Simulation summary

PBEsol gives B3 Na3 O9 Sm2 in #46 a maximum longitudinal piezoelectric stress coefficient of 1.38 C/m², a maximum longitudinal piezoelectric strain coefficient of 21.1 pC/N, a g_33,max of 96.5 mV m/N, a maximum shear piezoelectric coefficient of 52.6 pC/N, a hydrostatic piezoelectric strain constant of 2.2 pC/N and a highest piezoelectric coupling k² for thickness-longitudinal vibration of 6.7 %.